First-principles data

Crystal & Symmetry & Method & Remark & Enthalpy of formation [eV per atom] & experiment \\
\hline
cubic antiperovskite Sr3GeO & Pm-3m & r2SCAN+D3(BJ) & - & -1.64 & - \\
Mg2CoZn2Cu & C2/m & r2SCAN-L & - & -0.11 & - \\
Hf$_2$TiSi$_6$ & C222 & SevenNet-0 (machine-learned potential) & - & -0.55 & - \\
Cu3AgIn & Cm & DFT-PBEsol & - & 0.04 & - \\
CrCo$_5$ & P4/mmm & MS-B86bl & doubtful: it includes the strain energy of another functional's geometry & 0.04 & - \\
ZrMoZn$_4$ & F$\bar{4}$3m & DFT-PBEsol & - & -0.21 & - \\
RbY$_2$TlTe$_4$ & P$\bar{6}$m2 & SCAN+rVV10 & - & -1.37 & - \\
Cd$_3$ZnTe$_4$ & Amm2 & DFT-PBEsol & - & -0.38 & - \\
TaSi & I4$_1$md & r2SCAN+SOC & doubtful: it includes the strain energy of another functional's geometry & -0.12 & - \\
Ti$_3$Ta$_2$NbC$_6$ & P$\bar{3}$m1 & DFT (LDA) & doubtful: it includes the strain energy of another functional's geometry & -0.84 & - \\
InAl$_3$AsSb$_3$ & R3m & DFT-HSE06 & - & -0.31 & - \\
Ag2AlF5 & Immm & DFT-PBEsol & - & -2.23 & - \\
Sc3C2 & R-3c & DFT-HSE06 & - & -0.55 & - \\
BaAlSb$_2$O$_8$ & P$\bar{3}$m1 & DFT-PBEsol & - & -1.69 & - \\
IrPtAl$_2$ & Cmme & DFT (LDA) & doubtful: it includes the strain energy of another functional's geometry & -0.85 & - \\
Cu$_2$ZnGeSeSTe$_2$ & Cm & DFT-HSE06 & - & -0.38 & - \\
Ni$_5$Au & P4/mmm & MACE-MPA-0 (machine-learned potential) & - & 0.09 & - \\
BeCuP & P6$_3$mc & DFT-PBEsol & - & -0.14 & - \\
CuGa$_3$Sb$_2$Te$_2$ & P$\bar{4}$m2 & r2SCAN+rVV10 & - & -0.25 & - \\
NbV$_2$Mn$_3$Al$_6$ & Imm2 & DFT-HSE06 & - & 0.15 & - \\
TiO & P$\bar{6}$m2 & DFT-HSE06 & doubtful: it includes the strain energy of another functional's geometry & -2.59 & TiO (phase not stated): formation enthalpy -519.7 kJ/mol (298 K) \\
Cs$_2$Mg$_2$PSb & P4mm & TPSS & - & -0.63 & - \\
Ti$_4$Pt$_4$Ge$_3$Si & Pmm2 & WC & doubtful: it includes the strain energy of another functional's geometry & -0.89 & - \\
Ta5Nb3Pt2 & Amm2 & r2SCAN+D3(BJ)+SOC & - & -0.24 & - \\
Cs$_2$CdSnBr$_6$ & Fm$\bar{3}$m & WC & - & -1.47 & - \\
BaY & Pmmn & DFT-PBEsol & - & 0.22 & - \\
Mo2O2IBr3 & P1 & r2SCAN+rVV10 & - & -1.28 & - \\
YCu4Ga2 & I4/mmm & DFT (LDA) & doubtful: it includes the strain energy of another functional's geometry & -0.29 & - \\
FeGa2 & Pmmm & BLYP & - & -0.12 & - \\
Sc$_3$Cu$_2$Zn & P4/mmm & AM05 & doubtful: it includes the strain energy of another functional's geometry & -0.28 & - \\
BaCaBO$_3$F & P$\bar{6}$ & DFT-PBEsol & - & -3.11 & - \\
HfNbF$_6$ & Fm$\bar{3}$m & SevenNet-l3i5 (machine-learned potential) & - & -3.11 & - \\